Calculated properties

formula & system & functional & result \\
\hline
isolated system of one neutral palladium atom and one neutral silver atom & lowest electronic state found, spin-unrestricted & scalar-relativistic r2SCAN & ⟨S²⟩ value at R = 1.4 Å 0.76; ⟨S²⟩ value at R = 1.5 Å 0.75; ⟨S²⟩ value at R = 1.6 Å 0.75; ⟨S²⟩ value at R = 1.8 Å 0.75; ⟨S²⟩ value at R = 2 Å 0.76; ⟨S²⟩ value at R = 2.2 Å 0.75 \\
isolated neutral P–P atom pair & lowest electronic state found, spin-unrestricted & scalar-relativistic r2SCAN & ⟨S²⟩ value at R = 0.125 Å 0.00; ⟨S²⟩ value at R = 0.15 Å 0.00; ⟨S²⟩ value at R = 0.2 Å 0.00; ⟨S²⟩ value at R = 0.25 Å 0.00; ⟨S²⟩ value at R = 0.3 Å 2.01; ⟨S²⟩ value at R = 0.35 Å 2.01 \\
isolated system of one neutral scandium atom and one neutral rubidium atom & lowest electronic state found, spin-unrestricted & scalar-relativistic r2SCAN & ⟨S²⟩ value at R = 2 Å 2.02; ⟨S²⟩ value at R = 2.2 Å 2.03; ⟨S²⟩ value at R = 2.4 Å 2.06; ⟨S²⟩ value at R = 2.6 Å 2.11; ⟨S²⟩ value at R = 2.8 Å 2.14; ⟨S²⟩ value at R = 3 Å 2.17 \\
isolated system of one neutral bromine atom and one neutral lutetium atom & lowest electronic state found, spin-unrestricted & scalar-relativistic r2SCAN & ⟨S²⟩ value at R = 1.4 Å 0.00; ⟨S²⟩ value at R = 1.5 Å 0.00; ⟨S²⟩ value at R = 1.6 Å 0.00; ⟨S²⟩ value at R = 1.8 Å 0.00; ⟨S²⟩ value at R = 2 Å 0.00; ⟨S²⟩ value at R = 2.2 Å 0.00 \\
isolated system of one neutral beryllium atom and one neutral indium atom & lowest electronic state found, spin-unrestricted & scalar-relativistic r2SCAN & ⟨S²⟩ value at R = 1.5 Å 3.76; ⟨S²⟩ value at R = 1.6 Å 3.76; ⟨S²⟩ value at R = 1.8 Å 3.76; ⟨S²⟩ value at R = 2 Å 0.97; ⟨S²⟩ value at R = 2.2 Å 0.95; ⟨S²⟩ value at R = 2.4 Å 0.92 \\
isolated system of one neutral lithium atom and one neutral antimony atom & lowest electronic state found, spin-unrestricted & scalar-relativistic r2SCAN & ⟨S²⟩ value at R = 0.35 Å 0.00; ⟨S²⟩ value at R = 0.4 Å 0.00; ⟨S²⟩ value at R = 0.45 Å 0.00; ⟨S²⟩ value at R = 0.5 Å 0.00; ⟨S²⟩ value at R = 0.6 Å 0.00; ⟨S²⟩ value at R = 0.7 Å 0.00 \\
isolated system of one neutral zirconium atom and one neutral tellurium atom & lowest electronic state found, spin-unrestricted & scalar-relativistic r2SCAN & ⟨S²⟩ value at R = 0.8 Å 0.00; ⟨S²⟩ value at R = 0.9 Å 0.00; ⟨S²⟩ value at R = 1 Å 0.00; ⟨S²⟩ value at R = 1.1 Å 0.00; ⟨S²⟩ value at R = 1.2 Å 2.01; ⟨S²⟩ value at R = 1.3 Å 2.01 \\
an isolated pair of neutral C and Mn atoms & lowest electronic state found, spin-unrestricted & scalar-relativistic r2SCAN & ⟨S²⟩ value at R = 0.1 Å 0.75; ⟨S²⟩ value at R = 0.125 Å 0.75; ⟨S²⟩ value at R = 0.15 Å 0.75; ⟨S²⟩ value at R = 0.2 Å 0.75; ⟨S²⟩ value at R = 0.25 Å 0.75; ⟨S²⟩ value at R = 0.3 Å 0.75 \\